First-principles data

Crystal & System & Functional & Remark & Result \\
\hline
gaseous AlMe2(CH2Ph) & name: (benzyl)dimethylaluminium & binary-encounter-Bethe (BEB) theory on Hartree-Fock orbitals with an ωB97M-V threshold & this method missed its lab check & maximum total electron ionization cross section σ$_{max}$ 24.1 Å² \\
pristine RuO$_{2}$(110) surface & etch step SF6(g) → 2 F (each on 1 Ru) + SF4 (near the surface, with no covalent bond to it) (SF6 breaking its S-F bond), 1.18 nm^2 surface supercell & r²SCAN+rVV10 & not checked against measurements; r2SCAN+rVV10's magnetism here may be an artefact & intrinsic activation energy (relative to the adsorbed reactant) 0.30 eV; energy of the TS referenced to the separated reactants -0.29 eV; energy barrier for the back reaction 1.42 eV; overall energy barrier (largest energy rise from any state to any later state) 0.30 eV \\